Calculated properties

monoclinic GaAl₃In₂As₄P₂ (Cm, monoclinic), under 3 GPa; N12; atomic volume 22.3 Å^3/atom